Computed values

compound	symmetry	system	theory	remark	result
Li2CuSb	F-43m	-	r2SCAN+rVV10	-	magnetic moment 0.0 μ_B/atom
orthorhombic GePdSe	Pca21, #29	-	DFT (r2SCAN)	-	mean atomic volume 19 Å^3/atom
Ba2CdSe3	Pnma	-	r2SCAN+rVV10	-	shear elastic modulus 22 GPa; E 57 GPa
rhombohedral HfO3Sn	R3m, #160	-	r2SCAN+rVV10	-	maximum acousto-optic figure of merit M2 for longitudinal waves 8.16 10⁻¹⁵ s³/kg; highest value of the Brillouin figure n⁷p²/(ρv) 278 10⁻⁹ m² s/kg; dn_avg/dP 6.61 10⁻³ per GPa; maximum stress-optic constant C 4.07 per TPa
tetragonal Fe4Ge	I4/m, #87	-	DFT (r2SCAN)	-	ΔHf 0.0 eV/atom
tetragonal In2LiPb	P4/mmm, #123	(111)-oriented surface	DFT (r2SCAN)	-	surface energy σ 0.4 J/m^2
cubic Os2SnZr	Fm-3m, #225	-	DFT (r2SCAN)	-	shear elastic modulus 120 GPa; E 308 GPa
Zr6Ta2O17	Ima2	-	DFT (r2SCAN)	-	shear elastic modulus 96 GPa; E 249 GPa
hexagonal strontium orthostannate	P-62m, #189	(10-10)-oriented surface	DFT (r2SCAN)	-	surface energy σ 1.1 J/m^2
π-lutetium borate	-	-	DFT (r2SCAN)	-	bulk modulus 188 GPa
γ-molybdenum monocarbide	-	-	DFT (r2SCAN)	-	rms Fermi velocity 6.10 10⁵ m/s; ħω_p,a 4.39 eV; Drude plasma frequency for E ∥ b 4.39 eV; ħω_p,c 3.90 eV
orthorhombic BiO6TiV	P21212, #18	-	r2SCAN, static, by perturbation theory	-	static Kurtz–Perry effective NLO coefficient dKP 3.35 pm/V; static SHG d_max (parallel polarizations) 4.58 pm/V
monoclinic In8Si2SnTe19Tl4	C2, #5	-	r2SCAN+rVV10	-	ΔHf -0.3 eV/atom
orthorhombic ordered Hf0.5Ti0.5O	Imm2, #44	-	Meep, on r2SCAN+U with the gap of HSE06	-	WGP extinction ratio at 365 nm 31.6 dB; wire-grid transmission for the passed polarisation at 365 nm 65 %
orthorhombic AlNO2Zn2	Cmc21, #36	(100)-oriented surface	DFT (r2SCAN)	-	surface energy σ 1.0 J/m^2
breathing pyrochlore Cr4GaLiO8	-	-	r2SCAN+U	-	bulk modulus 174 GPa
ilmenite silver antimonate	R-3, #148	-	DFT (r2SCAN)	-	ion-clamped dielectric constant 4.44; lowest Γ-point optical vibrational wavenumber 73 1/cm; highest optical phonon frequency for q → 0 including the nonanalytic term 648 1/cm
hexagonal B3BeTi2	P6/mmm, #191	-	DFT (r2SCAN)	-	magnetic moment 0.0 μ_B/atom
triclinic AsB6Si	P-1, #2	-	MPB, on r2SCAN+rVV10 with the gap of HSE06	-	minimum wavelength for anomalous GVD in a waveguide 547 nm
monoclinic F3LiOTi	Pc, #7	-	r2SCANh	-	mean atomic volume 11 Å^3/atom
trigonal O6SnTi2	P-31m, #162	-	TASK	-	calculated TASK band gap indirectness (E_dir − Eg) 0.44 eV
orthorhombic strontium zinc oxide	Pnma, #62	-	DFT (r2SCAN)	-	magnetic moment 0.0 μ_B/atom
Ca2TaNbO4F2	Pm	temperature: 300	DFT (r2SCAN)	-	maximum directional lattice thermal conductivity at 300 K from the Boltzmann transport equation with r2SCAN 10.46 W m⁻¹ K⁻¹; isotopically pure average lattice thermal conductivity at 300 K (r2SCAN, BTE) 7.77 W m⁻¹ K⁻¹; Γ_4ph/Γ_total of heat-carrying phonons at 300 K (r2SCAN, BTE) 6.7 %; phonon mean-free-path at a normalised accumulated thermal conductivity of 0.5 at 300 K (Peierls–Boltzmann equation, r²SCAN) 41.1 nm; κL along a at 300 K (BTE, r2SCAN) 10.33 W m⁻¹ K⁻¹; BTE-calculated b-direction phonon thermal conductivity κph at 300 K in r2SCAN 10.46 W m⁻¹ K⁻¹
orthorhombic Al4B2O9	Cmc21, #36	temperature: 300	DFT (r2SCAN)	-	maximum directional lattice thermal conductivity at 300 K from the Boltzmann transport equation with r2SCAN 18.63 W m⁻¹ K⁻¹; isotopically pure average lattice thermal conductivity at 300 K (r2SCAN, BTE) 12.86 W m⁻¹ K⁻¹; Γ_4ph/Γ_total of heat-carrying phonons at 300 K (r2SCAN, BTE) 10.3 %; phonon mean-free-path at a normalised accumulated thermal conductivity of 0.5 at 300 K (Peierls–Boltzmann equation, r²SCAN) 54.6 nm; κL along a at 300 K (BTE, r2SCAN) 18.63 W m⁻¹ K⁻¹; BTE-calculated b-direction phonon thermal conductivity κph at 300 K in r2SCAN 9.46 W m⁻¹ K⁻¹
monoclinic I4SbSc4Se	P2/m, #10	-	r2SCAN, for the best-conducting or the mean polarisation	above a zero of ε1 at 1.24 eV that is too damped to count	lowest plasmon energy (best-conducting or mean polarization) 16.89 eV
monoclinic Bi2Na4O	P2/m, #10	wavelength: 633, thickness: 10	r2SCAN, from the optical spectrum	-	plasma frequency of the conduction electrons 4.84 eV
orthorhombic B5Ir3Mo2	Imm2, #44	-	DFT (r2SCAN)	-	volumetric mass density 12.88 g cm⁻³; signed distance to the hull of all other phases (positive above) -31 meV/atom; cohesive energy Ec 6.73 eV/atom; density of states at the Fermi level 0.31 per eV per atom
orthorhombic As2Ba2Sb2Si	Fdd2, #43	temperature: 300, bands: hse06, carriers: electrons, doping: 19	phonons at Γ and the response to a field (r2SCAN)	-	εs (AMSET input) 20.8; effective polar-mode energy Epo 12 meV
tetragonal AgCu2O12Sr2V3	I41/a, #88	temperature: 300	Boltzmann equation in PET-OMat, on a structure that the potential relaxed and DFT didn't	-	fractional contribution of the wave-like channel to κph at T = 300 K from the BTE using a machine-learning potential (MLP) 73.59 %; 4ph share of the total scattering rate of heat-carrying phonons at 300 K (phonon BTE with an ML potential) 12.1 %; Λ50 at 300 K (phonon BTE, MLIP) 1.5 nm; MLIP lattice thermal conductivity in the a direction at 300 K from the phonon BTE 0.90 W m⁻¹ K⁻¹; lattice thermal conductivity κb at 300 K from BTE calculations with an ML potential 0.90 W m⁻¹ K⁻¹; MLIP-based BTE lattice thermal conductivity along c at 300 K 0.65 W m⁻¹ K⁻¹
TiOSe	I4/m	-	r2SCAN+rVV10	-	shear elastic modulus 40 GPa; E 105 GPa
orthorhombic iridium diphosphide	Pbca, #61	-	DFT (r2SCAN)	-	bulk modulus 207 GPa
Hf4NH5	R-3m	-	DFT (r2SCAN)	-	bulk modulus 174 GPa